We ran r2SCAN on potassium niobium fluoride (K$_2$Nb$_3$F$_9$) (space group P$\bar{1}$) and found that its density is 3.82 g/cm³, its energy above competing phases is -8 meV/atom and its cohesive energy is 5.09 eV/atom. When intermetallic Y$_2$NpRu$_3$ (space group P6$_3$/mmc) is calculated with r2SCAN, the density is 10.28 g/cm³, the energy above competing phases is -54 meV/atom, the cohesive energy is 5.71 eV/atom and the states at Fermi level is 0.47 per eV per atom. We ran rev-vdW-DF2 on intermetallic TiBi (space group P4/nmm) and found that its density is 8.79 g/cm³, its energy above competing phases is 24 meV/atom and its states at Fermi level is 0.74 per eV per atom. We ran r2SCAN on hafnium aluminum carbide (Hf$_4$AlC$_3$) (space group P6$_3$/mmc) and found that its density is 11.07 g/cm³, its energy above competing phases is 1 meV/atom, its cohesive energy is 7.48 eV/atom and its states at Fermi level is 0.16 per eV per atom. We ran r2SCAN+rVV10 on cadmium bismuth antimonide (Cd$_3$Bi$_4$Sb$_2$) (space group P$\bar{1}$) and found that its density is 8.94 g/cm³, its energy above competing phases is 108 meV/atom, its cohesive energy is 2.13 eV/atom and its states at Fermi level is 0.39 per eV per atom. We ran r2SCAN on Ta$_7$AuBa$_8$O$_{16}$N$_8$ (space group P4mm) and found that its density is 8.58 g/cm³, its energy above competing phases is 227 meV/atom and its cohesive energy is 6.32 eV/atom. We ran PBEsol on hafnium nickel silicide (HfNi$_6$Si$_4$) (space group R$\bar{3}$m) and found that its density is 8.30 g/cm³, its energy above competing phases is 89 meV/atom and its states at Fermi level is 0.80 per eV per atom. We ran r2SCAN on strontium zinc oxide (SrZn$_2$O$_3$) (space group Cmc2$_1$) and found that its density is 5.21 g/cm³, its energy above competing phases is 23 meV/atom and its cohesive energy is 4.28 eV/atom.